monoclinic SrPbCdO2Br2 (Cm, monoclinic) / r2SCAN meta-GGA / vibrational free energy (50 K): 31 meV/atom / vibrational free energy (100 K): 25 meV/atom / vibrational free energy (200 K): 1 meV/atom / vibrational free energy (298 K): -34 meV/atom / vibrational free energy (600 K): -182 meV/atom / vibrational free energy (1000 K): -437 meV/atom
orthorhombic Rb3TaS4 (Pnma, orthorhombic) / r2SCAN+rVV10 / vibrational free energy (50 K): 27 meV/atom / vibrational free energy (100 K): 20 meV/atom / vibrational free energy (200 K): -6 meV/atom / vibrational free energy (298 K): -44 meV/atom / vibrational free energy (600 K): -201 meV/atom / vibrational free energy (1000 K): -468 meV/atom